First-principles data

At the PW91 level, an oxygen dopant on a nitrogen site in a sheet of B1 Br2 N1 Y2 (1 in 4) shows a density of states within about 0.4 eV of the Fermi level of 0.265 states/eV per atom.